Computed values

Within r²SCAN, rhombohedral B2O3 (space group R3m) is found to have an enthalpy of formation of -2.49 eV atom⁻¹. Measurements on B2O3 (hexagonal, P3121) find a formation enthalpy of -1273.5 kJ/mol (298 K). Within GGA-PBE, tetragonal Ag2Mn3F12 (space group P-4m2) is found to have an enthalpy of formation of -2.04 eV atom⁻¹. Within r²SCAN, HfNi4Ga3 (space group P4/mmm) is found to have an enthalpy of formation of -0.43 eV atom⁻¹. cubic Ba2PtTe (space group Fm-3m) was studied in r2SCAN+rVV10, where its enthalpy of formation equals -1.28 eV atom⁻¹. Within r²SCAN, orthorhombic V2Mn2FeB2 (space group Pmmn) is found to have an enthalpy of formation of -0.49 eV atom⁻¹. Within r²SCAN, LuScAu (space group Pnma) is found to have an enthalpy of formation of -0.73 eV atom⁻¹. Within r2SCAN+rVV10, BeTi2N3 (space group R3m) is found to have an enthalpy of formation of -1.65 eV atom⁻¹. LiCuCr2O4 (space group P-3m1) was studied in r2SCAN+U, where its enthalpy of formation equals -2.08 eV atom⁻¹.